First-principles data

Calculations on an ordered monolayer of the phosphonic acid C11H25O4P (R-PO(OH)2 → RPO3H* + ½ H2, R = 11-hydroxyundecyl) on bare Co(0001) surface (3.81 molecules per nm², 1 per cell) with BEEF-vdW on rev-vdW-DF2 geometries (remark: not checked against measurements; uncertain by about 0.2 μB) yield a change in the ferromagnetic slab's spin moment on coating of 0.1 μB per molecule.